Simulation summary

Formula & Symmetry & Case & Theory & Activation energy of Li's diffusion with 2% of its sites empty, in dynamics under a potential corrected by DFT [eV] \\
\hline
Al$_3$Li$_7$O$_8$ & P$\bar{1}$ & element: Li, temperature: 600, vacancies: 2 & PET-MAD corrected by r2SCAN, by classical dynamics & 0.59 \\